DFT results

1. gaseous Mo(CO)5(CNMe), name: pentacarbonyl(methyl isocyanide)molybdenum: ωB97M-V without VV10//ωB97X-D3(BJ) net dipole moment 6.33 D
2. gaseous RuH2(CO)3: ωB97X-D3(BJ) net dipole moment 1.45 D
3. gaseous Cu(OiPr): PBE0-D3(BJ) permanent electric dipole moment 3.11 D, HOMO level -6.37 eV, calculated ΔE_HOMO-LUMO 3.84 eV, E_ZPE 254.4 kJ mol⁻¹, standard molar entropy at 298 K 339 J/(mol K), harmonic wavenumber of the strongest infrared band 1197 1/cm
4. gaseous Si(CH3)2(N(CH3)2)(OCH3): ωB97X-D3(BJ) net dipole moment 1.32 D
5. gaseous TiF3(NH2), name: amidotrifluorotitanium: ωB97M-V without VV10//ωB97X-D3(BJ) net dipole moment 2.77 D
6. gaseous Sn(C5H11)2Cl2 (C5H11 has SMILES [CH2-]CCCC), from the crystal with space group P212121, 4 formula units per primitive cell, an ordered model of a disordered crystal: rev-vdW-DF2 permanent electric dipole moment (μ) 4.82 D, average Sn–Cl bond length 2.375 angstrom, average Sn–C bond length 2.171 angstrom
7. gaseous MoF(OH), name: fluoro(hydroxo)molybdenum: ωB97M-V without VV10//ωB97X-D3(BJ) net dipole moment 2.12 D
8. gaseous SO2Cl2: PBE0-D3(BJ) permanent electric dipole moment 1.84 D, HOMO level -9.89 eV, calculated ΔE_HOMO-LUMO 6.88 eV, E_ZPE 32.9 kJ mol⁻¹, standard molar entropy at 298 K 311 J/(mol K), harmonic wavenumber of the strongest infrared band 596 1/cm